Simulation summary

Compound	Symmetry	Theory	Remark	Result
AuPbAsO4	P-1	PBEsol	doubtful: two programs disagree under PBEsol	directionally averaged hole effective mass (harmonic mean) 1.851 mₑ
Rb₂HSeI	P2₁/m	PBEsol	-	directionally averaged hole effective mass (harmonic mean) 1.424 mₑ; Voigt–Reuss–Hill shear modulus 4.73 GPa; Young's modulus (Voigt–Reuss–Hill average) 12.41 GPa; Poisson's ratio (Voigt–Reuss–Hill average) 0.311; polycrystalline longitudinal sound velocity 2.228 km/s